Calculated properties

HfSnO₄ (P4̄m2)
functional: BLYP
theoretical band-gap energy: 1.27 eV